CdCl$_{2}$ (cadmium chloride) [R$\bar{3}$m, rhombohedral], +1.5% equibiaxial strain in (0001), other strain components zero by rev-vdW-DF2 (remark: without LO-TO splitting) → highest phonon wavenumber at q = 0 (without LO–TO splitting) 217 cm^-1